{"compound": "amorphous-phase Ru50W50", "system": "generated by melt quenching", "method": "PBEsol", "remark": "a learned potential made the glass", "minimum Ru–Ru interatomic distance [Å]": 2.41, "shortest Ru–W nearest-neighbor distance [Å]": 2.36, "minimum W–W interatomic distance [Å]": 2.47}